{"compound": "WMnNiAl", "space_group": "F-43m", "method": "DFT (LDA)", "electronic DOS in a window of about ±0.2 eV centered on the Fermi energy [states/eV per atom]": 1.161, "mean Fermi velocity ⟨vF⟩ [10⁵ m/s]": 2.516}
{"compound": "LaTi2Ir3", "space_group": "P4/mmm", "method": "DFT-PBEsol", "volume [A^3/atom]": 16.7}
{"compound": "Rh3Ni3Sc2B4", "space_group": "Cmmm", "method": "DFT-r2SCAN", "E_f [eV/atom]": -0.60}
{"compound": "TaZr2SiC4", "space_group": "P3m1", "method": "DFT-PBEsol", "remark": "without LO-TO splitting", "highest Γ-point phonon frequency [1/cm]": 753}
{"compound": "monoclinic WZnO4", "system": "+1.2% uniaxial strain along [001]", "method": "SevenNet-0 (machine-learned potential)", "strain energy [meV/atom]": 0.833, "σ_uniaxial (tensile > 0) [GPa]": 1.928}
{"compound": "Bi2NbTa", "space_group": "Pmm2", "method": "DFT-PBEsol", "Hill shear modulus [GPa]": 50.33, "VRH Young's modulus [GPa]": 133.1, "isotropic Poisson ratio (VRH)": 0.322, "longitudinal wave speed cL in a polycrystal [km/s]": 3.863, "polycrystalline transverse sound velocity [km/s]": 1.980, "θD from elastic constants [K]": 234.3}
{"compound": "SrMg2Sn2", "space_group": "I4/mmm", "method": "DFT-HSE06", "electronic DOS in a window of about ±0.2 eV centered on the Fermi energy [states/eV per atom]": 0.243}
{"compound": "CuCNSe", "space_group": "R3m", "method": "DD-r²SCANH", "calculated minimum direct band gap [eV]": 3.914}
{"compound": "Ge2BiSbTe5", "space_group": "Cm", "method": "DFT (LDA)", "volume [A^3/atom]": 29.7}
{"compound": "Y3As2", "space_group": "R-3m", "method": "r²SCAN+D3(BJ)+SOC", "electronic DOS in a window of about ±0.2 eV centered on the Fermi energy [states/eV per atom]": 0.761}
{"compound": "Ga2AgTi", "space_group": "P4/mmm", "system": "on the lattice of ZrAgGa2", "method": "DFT-PBEsol", "electronic DOS in a window of about ±0.2 eV centered on the Fermi energy [states/eV per atom]": 0.488, "mean Fermi velocity ⟨vF⟩ [10⁵ m/s]": 4.616}
{"compound": "CaZr2Pt2", "space_group": "I4/mmm", "method": "DFT-r2SCAN", "volume [A^3/atom]": 23.1}
{"compound": "InPt2Zn", "space_group": "Pmm2", "method": "DFT-HSE06", "electronic DOS in a window of about ±0.2 eV centered on the Fermi energy [states/eV per atom]": 0.237, "mean Fermi velocity ⟨vF⟩ [10⁵ m/s]": 12.29, "Hill shear modulus [GPa]": 31.78, "VRH Young's modulus [GPa]": 89.63, "isotropic Poisson ratio (VRH)": 0.410, "longitudinal wave speed cL in a polycrystal [km/s]": 3.767}
{"compound": "Mo4GeC2Sb", "space_group": "P-6m2", "method": "OFR2", "calculated band gap [eV]": 0.00}
{"compound": "γ-AlTi", "space_group": "P4/mmm", "method": "GW (G0W0 from PBE)", "electronic DOS in a window of about ±0.2 eV centered on the Fermi energy [states/eV per atom]": 0.852, "mean Fermi velocity ⟨vF⟩ [10⁵ m/s]": 4.022}
{"compound": "PbSnSi", "space_group": "P3m1", "method": "DFT-HSE06", "electronic DOS in a window of about ±0.2 eV centered on the Fermi energy [states/eV per atom]": 0.095, "Hill shear modulus [GPa]": 24.34, "VRH Young's modulus [GPa]": 62.08, "elastic stiffness constant C11 [GPa]": 81.54, "elastic stiffness constant C12 [GPa]": 31.61, "elastic stiffness constant C13 [GPa]": 25.42}
{"compound": "CuPt2W", "space_group": "P4/mmm", "system": "+0.75% biaxial strain in the (100) plane", "method": "PET-OMAD-S (machine-learned potential)", "frequency of the lowest Γ-point optical mode (negative values denote imaginary frequencies) [1/cm]": 95.23}
{"compound": "Cu2Sc2S3Te", "space_group": "C2", "method": "vdW-DF3-opt2", "average electron effective mass [m0]": 0.55}
{"compound": "VGeP", "space_group": "I4mm", "method": "N12", "bulk modulus K [GPa]": 176}
{"compound": "CuCs5O2Te", "space_group": "P4/mmm", "system": "at 0.5 GPa", "method": "DFT-PBEsol", "calculated minimum direct band gap [eV]": 0.795}
{"compound": "AgCaCoH6", "space_group": "F-43m", "method": "M11-L", "average electron effective mass [m0]": 0.93}
{"compound": "SrCa4O5", "space_group": "C2/m", "method": "PBEsol+D3(BJ)", "calculated minimum direct band gap [eV]": 3.713}
{"compound": "Sn2SiGe2", "space_group": "Imm2", "method": "DFT-r2SCAN", "volume [A^3/atom]": 26.8}
{"compound": "Fe4LaCa3C4", "space_group": "I4mm", "system": "-1% biaxial strain in the (100) plane", "method": "HISS", "electronic DOS in a window of about ±0.4 eV centered on the Fermi energy [states/eV per atom]": 0.315, "strain energy [meV/atom]": 2.123, "direction-averaged in-plane stress σip (positive for tension) [GPa]": -2.163}